Crystal & Space group & Functional & Result \\
\hline
SnBa$_{5}$Te$_{6}$ & C2/m & HSE & calculated smallest direct gap 2.52 eV; calculated band gap with SOC 2.18 eV; calculated E$_{g}$^dir (with SOC) 2.42 eV \\
La3OS3 & Pnma & HSE & calculated smallest direct gap 0.42 eV \\